Simulation summary

Re(Cr) (12-fold site) in Cr23C6 (space group Fm-3m, No. 225) (on 1 of 23 sublattice sites) was studied in MS-B86bl, where its substitution energy equals 0.36 eV. In3Ga4PAs6 (space group Cm, No. 8) was studied in GFN1-xTB (tight binding), where its shear modulus (Hill average) equals 24.52 GPa, its Young's modulus (Hill average) equals 65.01 GPa, its Poisson's ratio (Hill average) equals 0.326 and its Vickers hardness (empirical estimate) equals 3.703 GPa. Within WC, the (0001) surface plane of SnNi2Se3 (space group P-3m1, No. 164) (5.1-Å-thick slab) (remark: doubtful) is found to have a work function of 4.12 eV. Within PET-OMat-S (machine-learned potential), ScIrGa (space group P-62m, No. 189) is found to have a formation energy of -0.83 eV per atom. Neutral v(Zn) in ScZnCrO4 (space group Imma, No. 74) (28-atom supercell, referenced to the pure elements) was studied in optB88-vdW (remark: doubtful: it includes the strain energy of another functional's geometry), where its formation energy equals 3.46 eV. Within SCAN+rVV10, neutral v(Pd) (site 2 of 4) in Pd9AuIn2 (space group P4/mmm, No. 123) (24 atoms per supercell) is found to have a density of states within about 0.4 eV of the Fermi level of 0.770 states/eV per atom. The (010) surface plane of TaWSi (space group Ima2, No. 46) (9.0-Å-thick slab) was studied in vdW-DF-cx (remark: doubtful: it includes the strain energy of another functional's geometry), where its surface energy equals 3.49 J/m². Within r2SCAN+rVV10, Ru(Nb) in fergusonite LuNbO4 (space group C2/c, No. 15) (12.5% Ru doping) is found to have a net spin moment of the cell of 1 μB and a largest spin moment on one atom of 0.536 μB. The (110) surface plane of FePt4Zn (space group P4/mmm, No. 123) (7.7-Å-thick slab) was studied in r²SCAN, where its net magnetic moment equals 0.68 μB per atom. Within r2SCAN+D3(BJ), a two-dimensional crystal of ordered W0.5Mo0.5S0.5Se1.5 (space group Pmc2_1, No. 26) (3-layer) is found to have a cleavage energy of 0.49 J/m². The (100) surface plane of TiTa2NbC4 (space group I-4m2, No. 119) (6.6-Å-thick slab) was studied in HSE12s, where its density of states within about 0.2 eV of the Fermi level equals 0.254 states/eV per atom. HfTaSi2C4 (space group P3m1) was studied in HSE06 (remark: doubtful: it includes the strain energy of another functional's geometry), where its formation energy equals -0.06 eV per atom. Within LDA, vanadium at the germanium position in wurtzite-derived MgGeN2 (on 1 of 8 sublattice sites) is found to have a net spin moment of the cell of 1 μB and a largest spin moment on one atom of 0.998 μB. Ti5In11 (space group P4mm) was studied in LDA, where its density of states within about 0.4 eV of the Fermi level equals 0.600 states/eV per atom. Sb(P) in BaInP (space group Pnma, No. 62) (on 1 of 8 sublattice sites) was studied in r²SCAN, where its lattice constant a equals 7.809 Å, its lattice constant b equals 5.058 Å, its lattice constant c equals 9.500 Å, its mean distance from the doped site to its 2 nearest neighbours equals 2.878 Å and its change in volume per atom equals 2.684 %. Within HSE06, the (11-20) surface plane of Au2SnBi (space group P-6m2, No. 187) (6.7-Å-thick slab) is found to have a calculated band gap of 0.00 eV. As substituting for S (next to 2 Hg and 4 Mg) in Mg3HgS4 (space group Cmmm) (1 in 16) was studied in HSE06 (remark: doubtful: it includes the strain energy of another functional's geometry), where its substitution energy equals 2.64 eV. Within GGA-PBEsol, neutral H(i) in perovskite CaFeO3 (space group Pnma, No. 62) (40-atom supercell, referenced to the pure elements) is found to have a formation energy of -0.28 eV. The (10-10) surface plane of Li3SmBi2 (space group P-3m1, No. 164) (8.1-Å-thick slab) was studied in GGA-PBEsol, where its surface energy equals 0.86 J/m². The (100) surface plane of Hf2TaMoSi2 (space group Pmn2_1, No. 31) (7.0-Å-thick slab) was studied in r²SCAN, where its mean distance to the nearest neighbour equals 2.596 Å, its distance between the film's outermost nuclei equals 5.524 Å and its shortest distance between two atoms equals 2.529 Å. The (100) surface plane of Hf2NiSi2 (space group P4/mbm, No. 127) (9.2-Å-thick slab) was studied in GGA-PBEsol, where its work function equals 3.75 eV. Ag(Pd) in Zr2PtPdAl2 (space group P-6m2, No. 187) (on 1 of 6 sublattice sites) was studied in GGA-PBEsol (remark: doubtful), where its substitution energy equals 1.33 eV. In(Mg) (14-fold site) in Ba4Mg3Ag (space group P4/mmm, No. 123) (on 1 of 12 sublattice sites) was studied in r2SCAN+SOC, where its density of states within about 0.4 eV of the Fermi level equals 0.892 states/eV per atom. Within r2SCAN+D3(BJ)-ATM, the (0001) surface plane of Sc6Sn2O (space group P-3m1, No. 164) (10.2-Å-thick slab) is found to have a work function of 3.83 eV. Cl(Br) in K2CoF2Br2 (space group C2/m, No. 12) (12.5% Cl doping) was studied in r²SCAN, where its net spin moment of the cell equals 12 μB and its largest spin moment on one atom equals 2.675 μB. Within r²SCAN, Hf2RuRh (space group Fm-3m, No. 225) is found to have a lattice constant a of 6.480 Å. Within HSE06, Mg3Y3PtSi2 (space group P-62m, No. 189) is found to have a density of states within about 0.2 eV of the Fermi level of 0.245 states/eV per atom. P(N) (next to 6 Sc) in Sc6AlN7 (space group R-3, No. 148) (on 1 of 14 sublattice sites) was studied in HSE06, where its substitution energy equals 3.79 eV. Within r²SCAN, orthorhombic UB2C is found to have a density of states within about 0.4 eV of the Fermi level of 0.990 states/eV per atom. Within r²SCAN, La4Pd3PtP2As2O4 (space group Fmm2) is found to have a calculated band gap of 0.00 eV. Within revTPSS, the (11-20) surface plane of ordered GeS0.5Te0.5 (space group R3m, No. 160) (6.0-Å-thick slab) is found to have an ionization potential of 4.73 eV. Within r2SCAN+D3(BJ)-ATM, N(Se) (site 3 of 5) in ordered Hf0.6Ti0.4Se2 (space group P-3m1, No. 164) (on 1 of 30 sublattice sites) (remark: doubtful: it includes the strain energy of another functional's geometry) is found to have a substitution energy of 0.77 eV.